Compound & Space group & System & Method & Result \\
\hline
Nb2S & P4/nmm & (100) surface, 8.3 Å film & PBEsol & DOS within ~0.2 eV of E$_{F}$ 0.744 states/eV per atom \\
Sc3Ru2Ga & P4/mmm & - & r²SCAN & DOS within ~0.2 eV of E$_{F}$ 0.469 states/eV per atom \\
TiPt$_{2}$ & - & (010) slab, about 8 Å thick, with Ag for the outermost Pt & PBEsol & DOS within ~0.2 eV of E$_{F}$ 0.840 states/eV per atom; DOS spin polarization near E$_{F}$ 8.36 %; maximum atom-resolved spin moment 0.661 Bohr magnetons \\
Fe$_{3}$Co$_{2}$Ni$_{3}$ & P4mm & (1 1 0) slab, 6.9 Å film & r²SCAN & DOS within ~0.2 eV of E$_{F}$ 0.800 states/eV per atom; DOS spin polarization near E$_{F}$ -61.14 %; maximum atom-resolved spin moment 3.259 Bohr magnetons \\
Nb$_{4}$W$_{3}$ & R$\bar{3}$m & - & HISS+SOC & DOS within ~0.2 eV of E$_{F}$ 0.760 states/eV per atom \\
ScZn$_{2}$ & P6/mmm & (11$\bar{2}$0) slab, 10.7 Å film & r2SCAN+rVV10 & DOS within ~0.2 eV of E$_{F}$ 0.879 states/eV per atom \\
TiTaW$_{4}$ & Cmmm & (1 0 0) slab, 6.7 Å film & r²SCAN & DOS within ~0.2 eV of E$_{F}$ 1.115 states/eV per atom \\
ordered ZrSb$_{0.5}$As$_{0.25}$P$_{0.25}$ & P$\bar{3}$m1 & (11$\bar{2}$0) slab, 7.7 Å film & HSE06 & DOS within ~0.2 eV of E$_{F}$ 0.435 states/eV per atom \\
Ti2Rh3 & I4/mmm & - & HSE06 & DOS within ~0.2 eV of E$_{F}$ 0.579 states/eV per atom \\
NbSn$_{2}$ & I4/mcm & (1 0 1) slab, 10.8 Å film & LDA & DOS within ~0.2 eV of E$_{F}$ 0.678 states/eV per atom \\
Ba3SrPt3 & R-3 & (0001) surface, 12.0 Å film & HSE06 & DOS within ~0.2 eV of E$_{F}$ 0.425 states/eV per atom \\
V$_{4}$FeGe$_{3}$ & I4/mcm & (1 0 1) slab, 8.5 Å film & BEEF-vdW & DOS within ~0.2 eV of E$_{F}$ 0.785 states/eV per atom; DOS spin polarization near E$_{F}$ 4.82 %; maximum atom-resolved spin moment 2.419 Bohr magnetons \\